Relaxed structures from a DFT study of Cu on Ga's site near the interface of amorphous Al2O3 on amorphous InGaZnO4

They can include metastable forms and reference structures, such as a clean host or a free molecule. Learned potentials proposed many of the starting structures, and made any amorphous part.

A periodic cell (Al52CuGa19In20O158Zn20, charge -1, net moment 1 μB), relaxed in r2SCAN:
270
Lattice="11 0 0 0 11 0 0 0 25.6374" pbc="T T T"
O 7.574 9.495 0.24
O 0.285 9.946 0.231
Cu 8.26 3.681 0.522
In 2.571 3.974 0.483
O 5.705 7.192 0.648
Zn 6.973 0.298 0.652
Zn 3.565 0.588 0.674
Ga 5.706 5.291 1.057
In 3.579 7.523 1.068
O 1.395 7.749 1.145
In 9.418 9.114 1.068
O 5.778 3.234 1.191
O 9.025 5.27 1.247
In 10.946 6.155 1.196
O 3.843 5.405 1.309
O 3.07 2.229 1.644
Zn 10.989 2.942 1.615
O 3.356 9.846 1.581
O 0.481 0.981 1.744
O 9.153 2.531 1.734
Zn 1.474 9.703 1.834
O 0.976 4.485 2.197
O 5.861 0.297 2.363
O 8.813 10.612 2.487
Ga 5.807 2.129 2.581
O 9.642 7.588 2.563
O 6.38 5.568 2.878
Zn 8.459 5.82 3.021
Ga 10.376 0.372 3.061
O 4.287 7.723 3.083
Ga 2.835 2.041 3.432
O 0.408 9.77 3.503
In 4.289 9.899 3.469
Zn 8.856 2.898 3.566
O 1.04 6.734 3.733
O 7.144 2.12 3.866
O 4.59 2.693 3.898
Zn 4.979 4.696 3.962
Ga 1.351 4.889 3.984
Ga 10.743 8.03 3.98
In 7.383 10.927 4.127
O 2.929 0.378 4.16
Zn 2.864 7.146 4.262
In 6.023 7.322 4.28
O 1.656 3.023 4.403
O 9.382 4.539 4.353
O 10.13 1.463 4.527
O 6.033 9.387 4.458
O 3.21 5.216 4.58
O 7.922 6.887 5.003
Zn 1.612 10.223 5.027
O 2.956 8.851 5.137
Ga 5.72 2.425 5.496
O 8.745 10.066 5.504
O 6.151 4.244 5.556
Zn 0.095 2.99 5.66
O 10.647 8.143 5.791
O 6.578 0.887 5.949
O 0.857 4.919 5.919
In 8.249 4.994 6
O 5.071 6.845 6.135
In 2.791 4.037 6.377
In 9.775 0.544 6.493
O 4.145 2.327 6.599
In 8.65 8.239 6.591
Zn 0.27 6.539 6.731
O 0.833 10.752 6.737
In 3.87 8.297 6.936
Zn 2.731 0.933 7.101
O 9.719 2.627 7.056
O 1.487 2.523 7.183
O 4.138 10.399 7.32
Zn 5.627 5.391 7.369
O 9.386 6.312 7.409
O 1.735 7.676 7.615
In 6.346 10.82 7.672
O 7.41 4.425 7.828
O 7.032 8.813 7.813
Ga 0.803 9.287 7.885
O 3.982 4.51 8.044
O 8.428 0.411 8.152
In 8.079 2.548 8.526
Ga 4.401 2.711 8.555
O 10.11 9.05 8.629
O 6.066 1.873 8.657
In 0.238 3.044 8.797
Zn 8.527 5.511 9.046
O 3.315 1.168 9.126
O 4.18 8.322 9.053
Ga 3.86 10.218 9.223
O 5.913 6.113 9.263
O 1.938 9.76 9.346
O 10.933 1.122 9.565
Zn 2.241 7.596 9.577
O 9.436 3.809 9.659
In 6.292 8.143 9.659
O 5.681 10.385 9.825
O 1.687 3.886 10.012
In 9.347 10.918 9.995
Zn 1.634 0.514 10.116
Ga 9.978 7.894 10.129
O 8.307 7.065 10.236
Ga 4.676 5.278 10.32
O 4.533 3.412 10.384
O 0.476 6.911 10.375
Zn 6.1 1.265 10.559
O 8.055 1.501 10.594
O 3.191 6.402 10.76
Ga 2.877 2.994 11.193
O 9.752 9.359 11.301
In 1.2 5.313 11.594
O 2.183 1.383 11.705
In 9.199 2.837 11.722
O 3.387 9.357 11.817
O 5.433 5.918 12.003
Zn 7.522 6.268 11.969
Ga 4.223 7.5 11.963
O 5.898 8.475 11.959
O 5.213 1.214 12.241
O 10.964 3.662 12.262
O 8.121 4.523 12.388
Zn 5.013 10.317 12.371
O 2.839 4.227 12.534
O 10.12 1.054 12.76
Ga 0.941 1.255 13.043
Ga 9.8 8.933 13.098
O 8.307 7.74 13.213
Ga 2.298 9.12 13.318
Zn 4.359 4.888 13.42
O 0.554 8.276 13.406
O 3.269 7.355 13.501
O 0.587 5.609 13.631
Ga 5.93 2.026 13.688
O 7.784 2.171 13.761
Ga 6.697 8.431 13.765
O 1.536 10.744 13.918
O 5.876 3.832 14.012
Al 7.757 4.05 14.048
Al 0.073 3.987 14.053
O 6.26 10.187 14.06
O 1.008 2.509 14.336
Al 0.659 6.981 14.635
O 9.493 9.929 14.589
In 9.316 1.066 14.782
O 9.445 3.795 14.831
O 7.475 5.576 15.022
O 3.13 9.234 15.101
O 5.749 7.604 15.217
O 4.141 5.694 15.335
Al 3.661 7.508 15.319
O 5.326 1.444 15.379
O 10.218 7.234 15.599
O 1.989 6.777 15.727
Al 1.96 10.433 15.662
Al 6.197 10.923 15.668
O 3.086 3.402 15.834
Al 5.841 5.681 15.822
Al 8.655 6.484 16.037
Al 1.419 2.52 16.084
O 0.678 4.269 16.077
Al 2.465 5.053 16.075
Al 9.84 8.972 16.053
O 7.839 0.3 16.22
O 2.256 0.997 16.315
Al 4.605 2.754 16.419
O 8.199 8.239 16.353
O 0.471 9.666 16.382
O 10.544 1.873 16.462
Al 9.829 3.573 16.66
O 5.76 4.094 16.775
O 5.54 9.745 16.789
Al 6.525 8.213 16.931
O 8.084 2.796 17.227
O 8.935 5.139 17.178
O 3.973 7.662 17.284
O 6.662 6.384 17.361
Al 7.298 4.311 17.624
O 2.731 10.154 17.692
Al 7.905 1.143 17.777
O 2.536 5.222 17.844
Al 4.198 9.309 17.845
O 4.297 1.928 17.932
O 1.546 2.588 18.06
Al 0.987 9.585 18.1
Al 2.636 1.049 18.155
Al 2.752 6.881 18.339
O 10.319 3.512 18.497
O 6.489 0.526 18.64
Al 1.173 4.316 18.633
O 1.381 7.942 18.554
O 10.198 9.097 18.586
Al 10.893 1.798 18.654
O 6.769 8.497 18.706
O 0.878 0.22 18.834
O 9.332 0.815 18.759
O 0.123 5.744 18.886
Al 7.218 6.782 19.146
Al 9.473 5.035 19.243
O 7.493 4.718 19.334
O 8.953 6.82 19.343
Al 10.705 7.434 19.284
Al 5.113 1.496 19.477
O 4.564 9.333 19.62
Al 9.481 10.309 19.675
Al 6.388 9.957 19.794
O 3.338 0.863 19.889
O 3.481 6.752 19.946
O 1.918 4.265 20.317
O 5.954 6.371 20.325
O 0.465 1.946 20.457
O 5.973 2.788 20.451
O 7.993 10.186 20.52
Al 0.979 0.223 20.733
Al 4.866 7.757 20.748
Al 6.145 4.609 20.785
O 2.047 9.764 20.834
O 5.559 0.329 20.871
O 9.807 4.683 20.975
O 0.119 7.48 21.003
Al 3.757 10.433 20.968
Al 2.969 5.494 21.064
O 10.444 10.402 21.1
O 6.231 8.754 21.437
Al 1.346 3.034 21.466
O 4.386 4.574 21.631
Al 6.577 1.622 21.83
Al 1.657 8.201 21.776
Al 0.098 5.796 21.86
O 3.642 8.335 21.987
Al 7.587 9.619 22.149
O 8.232 2.276 22.208
O 1.881 6.352 22.151
Al 8.828 4.103 22.335
O 7.191 4.853 22.281
O 1.012 0.481 22.542
O 2.734 2.435 22.451
O 0.633 4.089 22.645
O 3.871 10.937 22.775
Al 4.152 3.369 22.915
Al 10.604 10.271 22.893
O 6.94 0.076 23.005
O 9.059 9.1 23.007
O 5.622 2.412 23.131
O 9.866 6.003 23.122
Al 2.483 0.873 23.308
O 0.762 8.878 23.284
O 5.047 6.487 23.51
Al 4.149 7.94 23.62
Al 6.58 5.759 23.704
Al 9.29 7.485 23.785
Al 5.339 10.843 23.78
Al 8.754 1.808 23.887
O 9.397 3.522 23.98
O 10.008 0.557 24.192
O 7.588 7.167 24.203
Al 0.091 4 24.297
O 5.358 9.134 24.272
O 4.037 3.483 24.671
O 2.828 8.054 24.754
O 2.157 0.579 24.97
Al 5.763 2.73 25.024
Al 1.042 8.411 25.025
O 6.6 4.604 25.064
O 5.213 0.848 25.244
O 7.537 1.968 25.2
O 0.985 5.189 25.236
Al 6.569 8.233 25.21
O 0.57 2.624 25.331
O 10.258 7.694 25.265
Al 0.452 0.787 25.501

A periodic cell (Al52CuGa19In20O158Zn20), relaxed in r2SCAN:
270
Lattice="11 0 0 0 11 0 0 0 25.6374" pbc="T T T"
O 7.574 9.479 0.229
O 0.299 9.924 0.236
Cu 8.189 3.715 0.474
In 2.578 3.968 0.472
Zn 6.923 0.237 0.687
Zn 3.562 0.573 0.689
O 5.731 7.181 0.688
In 9.422 9.107 1.045
Ga 5.696 5.292 1.093
In 3.591 7.517 1.075
O 1.397 7.718 1.138
O 5.747 3.228 1.189
O 8.89 5.251 1.184
In 10.932 6.138 1.177
O 3.834 5.399 1.309
O 3.027 2.218 1.648
O 9.142 2.716 1.615
Zn 0.048 2.915 1.59
O 3.356 9.825 1.582
O 0.364 0.989 1.717
Zn 1.482 9.634 1.834
O 0.916 4.496 2.202
O 5.815 0.286 2.361
O 9.639 7.512 2.517
O 8.799 10.6 2.464
Ga 5.805 2.121 2.584
O 6.368 5.544 2.897
Zn 8.415 5.815 3.039
Ga 10.376 0.299 3.09
O 4.287 7.707 3.091
Ga 2.833 2.034 3.447
Zn 8.882 2.884 3.538
O 0.399 9.721 3.484
In 4.272 9.884 3.485
O 1.054 6.724 3.72
O 7.197 2.079 3.79
O 4.595 2.666 3.907
Zn 4.976 4.683 3.999
Ga 1.331 4.88 3.989
Ga 10.729 7.973 3.963
O 2.884 0.355 4.136
In 7.375 10.92 4.13
O 9.367 4.545 4.307
Zn 2.873 7.124 4.279
In 6.015 7.32 4.299
O 1.629 3.014 4.386
O 10.112 1.468 4.484
O 6.027 9.384 4.461
O 3.199 5.192 4.581
O 7.92 6.876 4.992
Zn 1.596 10.186 5.037
O 2.958 8.839 5.136
Ga 5.674 2.416 5.537
O 8.758 10.072 5.489
O 6.165 4.211 5.552
Zn 0.103 2.974 5.675
O 10.63 8.121 5.761
O 6.563 0.89 5.929
O 0.84 4.921 5.914
In 8.268 4.973 5.999
O 5.048 6.826 6.134
In 2.77 4.053 6.402
In 9.759 0.555 6.501
O 4.106 2.325 6.605
In 8.653 8.241 6.596
Zn 0.27 6.547 6.746
O 0.817 10.751 6.728
In 3.868 8.298 6.946
O 9.683 2.642 7.019
Zn 2.702 0.93 7.123
O 1.463 2.532 7.191
O 4.125 10.402 7.32
Zn 5.631 5.398 7.388
O 9.385 6.305 7.398
O 1.727 7.689 7.611
In 6.334 10.824 7.667
O 7.405 4.438 7.826
O 7.014 8.809 7.79
Ga 0.798 9.302 7.904
O 3.981 4.512 8.041
O 8.414 0.416 8.152
In 8.067 2.557 8.529
O 6.053 1.88 8.641
Ga 4.386 2.716 8.569
O 10.096 9.043 8.61
In 0.231 3.054 8.819
Zn 8.524 5.52 9.047
O 3.306 1.17 9.127
O 4.176 8.326 9.055
Ga 3.856 10.22 9.232
O 5.909 6.12 9.272
O 1.933 9.766 9.354
O 10.93 1.105 9.511
Zn 2.238 7.596 9.58
O 9.429 3.813 9.652
In 6.293 8.152 9.661
O 5.685 10.391 9.808
O 1.692 3.894 10.014
In 9.336 10.936 10.008
Zn 1.623 0.52 10.123
Ga 9.976 7.902 10.127
O 8.304 7.077 10.228
Ga 4.681 5.285 10.343
O 4.532 3.418 10.389
O 0.472 6.914 10.365
Zn 6.092 1.267 10.555
O 8.046 1.521 10.587
O 3.191 6.409 10.765
Ga 2.876 3.003 11.205
O 9.757 9.369 11.294
In 1.201 5.325 11.6
O 2.174 1.394 11.702
In 9.183 2.848 11.739
O 3.39 9.37 11.811
O 5.434 5.93 12.014
Zn 7.524 6.286 11.974
Ga 4.226 7.513 11.966
O 5.901 8.487 11.956
O 5.212 1.222 12.238
O 10.957 3.673 12.258
O 8.117 4.542 12.391
Zn 5.008 10.327 12.393
O 2.841 4.238 12.538
O 10.115 1.055 12.743
Ga 0.934 1.261 13.041
Ga 9.804 8.944 13.097
O 8.31 7.755 13.209
Ga 2.298 9.128 13.314
Zn 4.36 4.896 13.432
O 0.555 8.282 13.399
O 3.268 7.368 13.501
O 0.593 5.616 13.635
Ga 5.935 2.036 13.683
O 7.792 2.183 13.747
Ga 6.701 8.442 13.768
O 1.532 10.751 13.911
O 5.879 3.84 14.014
Al 0.07 3.996 14.052
Al 7.755 4.066 14.052
O 6.261 10.197 14.061
O 1 2.515 14.332
Al 0.662 6.992 14.635
O 9.496 9.94 14.589
In 9.317 1.074 14.78
O 9.444 3.805 14.833
O 7.478 5.589 15.03
O 3.135 9.249 15.097
O 5.753 7.617 15.222
O 4.144 5.708 15.335
Al 3.664 7.522 15.319
O 5.332 1.455 15.374
O 10.222 7.245 15.599
O 1.991 6.79 15.729
Al 1.961 10.444 15.652
Al 6.199 10.935 15.669
O 3.088 3.411 15.826
Al 5.843 5.699 15.828
Al 8.662 6.494 16.042
Al 1.421 2.527 16.079
O 0.68 4.274 16.08
Al 2.467 5.061 16.07
Al 9.844 8.982 16.054
O 7.841 0.312 16.22
O 2.262 1.005 16.31
Al 4.611 2.768 16.411
O 8.204 8.249 16.358
O 0.477 9.675 16.378
O 10.545 1.878 16.46
Al 9.833 3.579 16.661
O 5.762 4.108 16.775
O 5.549 9.758 16.798
Al 6.532 8.226 16.937
O 8.088 2.808 17.232
O 8.942 5.149 17.187
O 3.978 7.676 17.282
O 6.665 6.397 17.37
Al 7.3 4.322 17.625
O 2.738 10.168 17.698
Al 7.915 1.154 17.777
O 2.541 5.228 17.839
Al 4.204 9.321 17.847
O 4.308 1.939 17.926
Al 2.647 1.059 18.148
O 1.551 2.588 18.059
Al 0.992 9.593 18.092
Al 2.754 6.889 18.327
O 10.329 3.517 18.497
Al 1.181 4.319 18.625
O 1.389 7.954 18.56
O 10.201 9.102 18.579
O 6.5 0.54 18.651
Al 10.902 1.801 18.657
O 6.774 8.508 18.716
O 0.883 0.218 18.843
O 9.339 0.822 18.763
O 0.136 5.75 18.896
Al 9.482 5.042 19.234
Al 7.227 6.791 19.15
O 7.492 4.729 19.338
O 8.962 6.826 19.348
Al 10.713 7.442 19.284
Al 5.125 1.516 19.472
O 4.572 9.35 19.628
Al 9.49 10.312 19.672
Al 6.4 9.973 19.794
O 3.35 0.887 19.887
O 3.494 6.757 19.931
O 1.939 4.258 20.307
O 5.972 6.388 20.346
O 0.474 1.94 20.465
O 5.977 2.801 20.463
O 8.003 10.195 20.528
Al 0.987 0.217 20.737
Al 4.871 7.772 20.735
Al 6.16 4.622 20.785
O 5.569 0.346 20.881
O 2.079 9.772 20.862
O 9.813 4.683 20.966
Al 2.98 5.498 21.047
O 0.128 7.487 21.006
Al 3.776 10.47 20.957
O 10.456 10.388 21.099
Al 1.369 3.03 21.455
O 6.228 8.772 21.457
O 4.398 4.593 21.64
Al 6.581 1.633 21.831
Al 0.105 5.792 21.841
Al 1.677 8.19 21.777
O 3.653 8.27 22.006
O 1.883 6.335 22.142
O 8.24 2.275 22.215
Al 7.597 9.626 22.152
Al 8.848 4.101 22.331
O 7.206 4.844 22.293
O 2.748 2.429 22.461
O 1.009 0.474 22.558
O 0.637 4.076 22.63
O 3.882 10.927 22.778
Al 4.164 3.377 22.907
Al 10.612 10.255 22.887
O 6.957 0.084 23.03
O 9.068 9.096 23.011
O 5.635 2.42 23.145
O 9.876 5.988 23.117
Al 2.489 0.861 23.311
O 0.767 8.861 23.29
O 5.072 6.44 23.623
Al 4.162 7.895 23.633
Al 6.625 5.744 23.719
Al 9.309 7.477 23.769
Al 5.347 10.812 23.776
Al 8.759 1.803 23.884
O 9.407 3.514 23.989
O 10 0.544 24.206
O 7.613 7.156 24.211
Al 0.107 3.978 24.277
O 5.36 9.11 24.282
O 4.056 3.494 24.671
O 2.839 8.03 24.763
O 2.168 0.557 24.976
Al 5.731 2.698 25.029
Al 1.058 8.389 25.02
O 6.691 4.592 25.112
O 5.232 0.832 25.247
O 7.551 2.033 25.241
O 0.974 5.171 25.238
Al 6.572 8.203 25.21
O 0.6 2.606 25.308
O 10.261 7.668 25.268
Al 0.449 0.764 25.483

A periodic cell (Al52CuGa19In20O158Zn20), relaxed in r2SCAN:
270
Lattice="11 0 0 0 11 0 0 0 25.6374" pbc="T T T"
O 7.592 9.422 0.222
O 0.319 9.957 0.245
In 2.634 4.037 0.414
Zn 6.794 0.128 0.598
O 5.774 7.152 0.612
Zn 3.497 0.65 0.658
Cu 8.355 2.817 0.669
Ga 5.765 5.246 1.009
In 3.687 7.551 1.02
O 1.504 7.788 1.139
In 9.444 9.127 1.06
O 5.737 3.176 1.163
O 3.903 5.423 1.282
In 0.146 6.207 1.331
Zn 0.301 2.961 1.572
O 9.261 5.135 1.625
O 3.396 9.884 1.556
O 0.153 1.069 1.659
O 2.903 2.258 1.653
Zn 1.529 9.692 1.813
O 9.409 3.662 1.86
O 1.133 4.525 2.255
O 5.861 0.256 2.377
O 8.852 10.542 2.531
Ga 5.951 2.098 2.558
O 9.698 7.585 2.578
O 6.46 5.567 2.859
Ga 10.394 0.313 3.13
O 4.355 7.757 3.05
Zn 8.504 5.949 3.271
In 4.34 9.929 3.446
Ga 2.926 2.095 3.465
O 0.492 9.788 3.501
O 7.436 2.002 3.614
O 1.097 6.76 3.687
Zn 8.997 2.968 3.757
O 4.724 2.667 3.878
Zn 5.079 4.692 3.952
Ga 1.467 4.918 4.03
Ga 10.807 8.053 3.994
O 2.974 0.405 4.128
In 7.426 10.894 4.127
Zn 2.93 7.171 4.218
In 6.032 7.332 4.308
O 10.23 1.504 4.523
O 1.762 3.059 4.485
O 9.508 4.595 4.526
O 6.052 9.393 4.512
O 3.317 5.248 4.587
O 7.938 6.886 5.039
Zn 1.696 10.264 5.043
O 3.003 8.86 5.118
O 6.243 4.197 5.541
O 8.809 10.112 5.53
Ga 5.653 2.443 5.589
Zn 0.144 3.087 5.721
O 10.67 8.147 5.79
O 6.606 0.944 5.884
O 0.951 5.002 5.938
In 8.283 4.995 6.112
O 5.108 6.851 6.167
In 2.827 4.093 6.427
In 9.817 0.608 6.524
O 4.106 2.342 6.627
In 8.7 8.284 6.642
O 0.878 10.786 6.735
Zn 0.293 6.574 6.785
In 3.897 8.326 6.934
O 9.694 2.691 7.039
Zn 2.682 0.97 7.157
O 1.476 2.595 7.232
O 4.158 10.435 7.309
Zn 5.654 5.462 7.451
O 9.414 6.339 7.46
O 1.762 7.715 7.615
In 6.362 10.849 7.632
O 7.043 8.838 7.809
O 7.39 4.465 7.905
Ga 0.83 9.321 7.898
O 8.434 0.441 8.147
O 4.029 4.525 8.073
O 6.065 1.884 8.635
In 8.078 2.569 8.553
Ga 4.404 2.728 8.607
O 10.123 9.062 8.604
In 0.245 3.075 8.863
O 4.192 8.347 9.044
O 3.316 1.186 9.138
Zn 8.543 5.532 9.114
Ga 3.879 10.241 9.213
O 5.922 6.154 9.327
O 1.958 9.784 9.352
O 10.947 1.101 9.492
Zn 2.267 7.612 9.583
O 9.438 3.819 9.68
In 6.303 8.19 9.683
O 5.7 10.406 9.8
O 1.718 3.905 10.038
In 9.348 10.944 10.008
Zn 1.632 0.518 10.142
Ga 10 7.913 10.124
O 8.321 7.103 10.252
O 4.544 3.421 10.421
Ga 4.694 5.29 10.375
O 0.492 6.919 10.358
Zn 6.104 1.252 10.564
O 8.05 1.519 10.588
O 3.201 6.413 10.77
Ga 2.882 3 11.236
O 9.776 9.378 11.291
In 1.205 5.331 11.614
O 2.171 1.389 11.72
In 9.177 2.837 11.763
O 3.371 9.357 11.832
O 5.433 5.931 12.048
Zn 7.52 6.285 11.988
Ga 4.22 7.512 11.982
O 5.887 8.492 11.954
O 5.196 1.217 12.235
O 10.958 3.662 12.252
O 8.099 4.53 12.385
Zn 4.974 10.325 12.414
O 2.833 4.239 12.561
O 10.104 1.041 12.743
Ga 0.923 1.236 13.054
Ga 9.791 8.937 13.091
O 8.293 7.755 13.203
Ga 2.273 9.102 13.326
Zn 4.35 4.897 13.449
O 0.531 8.258 13.403
O 3.247 7.338 13.503
O 0.565 5.601 13.636
Ga 5.913 2.022 13.689
O 7.771 2.164 13.735
Ga 6.682 8.431 13.771
O 1.505 10.724 13.924
O 5.864 3.824 14.02
Al 7.736 4.05 14.047
Al 0.055 3.977 14.05
O 6.229 10.183 14.061
O 0.986 2.499 14.334
Al 0.63 6.97 14.644
O 9.474 9.927 14.582
In 9.289 1.057 14.784
O 9.425 3.777 14.821
O 7.456 5.571 15.017
O 3.106 9.217 15.1
O 5.727 7.592 15.21
O 4.121 5.68 15.345
Al 3.637 7.491 15.322
O 5.303 1.435 15.375
O 10.187 7.219 15.601
O 1.964 6.76 15.728
Al 1.931 10.407 15.674
Al 6.164 10.912 15.672
O 3.059 3.385 15.833
Al 5.823 5.66 15.825
Al 8.625 6.469 16.049
Al 9.809 8.958 16.043
Al 1.393 2.501 16.083
O 0.65 4.25 16.083
Al 2.439 5.035 16.075
O 7.81 0.278 16.213
O 2.226 0.977 16.31
O 8.169 8.232 16.34
Al 4.575 2.736 16.423
O 0.438 9.638 16.383
O 10.52 1.854 16.455
Al 9.808 3.554 16.656
O 5.736 4.073 16.78
O 5.508 9.727 16.784
Al 6.498 8.199 16.921
O 8.064 2.764 17.206
O 8.912 5.113 17.174
O 3.95 7.637 17.276
O 6.654 6.365 17.352
Al 7.283 4.273 17.617
O 2.69 10.12 17.675
Al 7.875 1.117 17.772
O 2.51 5.198 17.842
Al 4.164 9.285 17.833
O 4.256 1.891 17.924
Al 2.595 1.015 18.149
O 1.513 2.561 18.059
Al 0.953 9.549 18.103
Al 2.73 6.856 18.335
O 10.285 3.484 18.504
O 6.46 0.493 18.636
Al 1.147 4.29 18.625
O 1.355 7.908 18.566
O 10.172 9.059 18.593
Al 10.861 1.772 18.651
O 6.755 8.473 18.692
O 0.843 0.193 18.826
O 9.301 0.787 18.751
O 0.095 5.711 18.896
Al 7.198 6.764 19.131
O 7.483 4.655 19.331
Al 9.449 5.006 19.253
O 8.926 6.785 19.349
Al 10.679 7.399 19.298
Al 5.061 1.438 19.46
O 4.54 9.285 19.599
Al 9.45 10.28 19.663
Al 6.362 9.915 19.782
O 3.3 0.797 19.878
O 3.468 6.717 19.937
O 1.897 4.236 20.304
O 5.931 6.32 20.286
O 5.918 2.731 20.426
O 0.426 1.915 20.461
O 7.965 10.153 20.513
Al 0.949 0.19 20.721
Al 6.107 4.556 20.737
Al 4.857 7.709 20.725
O 1.991 9.713 20.81
O 5.51 0.263 20.858
O 9.775 4.679 21.01
Al 2.96 5.455 21.046
O 0.082 7.422 21.026
Al 3.711 10.348 20.966
O 10.411 10.364 21.089
O 6.228 8.691 21.412
Al 1.332 3.001 21.453
O 4.371 4.531 21.612
Al 6.522 1.532 21.777
Al 1.633 8.159 21.76
Al 0.123 5.742 21.884
O 3.639 8.363 21.944
O 8.194 2.137 22.086
O 1.907 6.341 22.139
Al 7.581 9.549 22.133
Al 8.732 3.902 22.198
O 7.166 4.766 22.223
O 2.728 2.366 22.388
O 0.989 0.42 22.534
O 0.683 4.071 22.644
O 3.83 10.887 22.784
Al 4.136 3.295 22.858
Al 10.586 10.205 22.866
O 6.92 0.011 22.977
O 9.055 9.014 23.002
O 5.604 2.336 23.101
Al 2.45 0.847 23.297
O 10.098 5.947 23.316
O 0.747 8.83 23.289
O 5.088 6.522 23.407
Al 6.569 5.695 23.64
Al 4.167 7.949 23.565
Al 8.727 1.716 23.783
O 9.334 3.439 23.827
Al 9.362 7.423 23.825
Al 5.314 10.818 23.752
O 9.966 0.475 24.145
Al 10.96 4.124 24.242
O 7.646 7.056 24.18
O 5.389 9.107 24.255
O 3.991 3.401 24.615
O 2.863 8.053 24.724
O 2.087 0.648 24.968
Al 5.745 2.73 24.979
O 6.448 4.549 24.973
Al 1.078 8.413 25.021
O 7.481 1.773 25.093
Al 6.616 8.163 25.134
O 5.151 0.808 25.232
O 0.401 2.655 25.26
O 0.97 5.17 25.301
O 10.285 7.673 25.346
Al 0.352 0.816 25.428
